Computed values

Crystal, Functional, Minimum bond length from adsorbed-species chlorine to surface rhodium [angstrom], Minimum bond length from adsorbed-species silicon to surface rhodium [angstrom], Longest Cl–Si bond in the adsorbed species [angstrom]
SiCl3/Rh(111), rev-vdW-DF2, 2.52, 2.24, 2.17